* oxygen vacancy (V_O) close to the interface between amorphous HfO₂ and amorphous SiO₂ (model 2), 5.3 Å into the amorphous SiO2 from interface 1, total charge 0, reaction: Si-Si + a free H atom → Si• + H-Si, or a bridge of H: HSE06 hybrid DFT (remark: one path at one site in one model; not checked against measurements) energy of the initial state relative to the neutral site alone and a free H atom 0.08 eV, energy of the transition state relative to the neutral site alone and a free H atom 0.19 eV, energy of the final state relative to the neutral site alone and a free H atom -1.60 eV
* an O vacancy near the interface of amorphous Al2O3 on amorphous SiO2, 6.1 Å into the amorphous SiO2 from interface 1, total charge 0, reaction: among the atoms of Si-Si + a free H atom, a step that forms Si-H: r2SCAN meta-GGA (remark: one path at one site in one model; may include a change elsewhere in the stack; the start is hardly a minimum; not checked against measurements) energy of the initial state relative to the neutral site alone and a free H atom -0.07 eV